Simulation summary

1. triclinic Li4TeO5 in P-1, under biaxial strain of -1.5% in the (010) plane: PW91 orientationally averaged effective hole mass (harmonic average) 2.075 mₑ
2. trigonal GaAlAs2 in P3m1: PBE wavenumber of the lowest-lying optical phonon at the Brillouin zone centre (negative if imaginary) 63.30 cm-1
3. orthorhombic La2LuAl3O9 in Cmmm: HSE06@PBE theoretical E_g (direct) 5.351 eV
4. rhombohedral Ge3Si3N8 in R3: PET-MAD-S 1.6 (machine-learned potential) C44 116.5 GPa, polycrystalline Poisson's ratio ν (Hill average) 0.269, theoretical Vickers hardness (H_v, empirical model) 20.15 GPa, longitudinal sound velocity v_l (polycrystalline) 9.428 km/s, speed of sound (shear waves, polycrystal) 5.304 km/s, Debye temperature (elastic) 806.0 K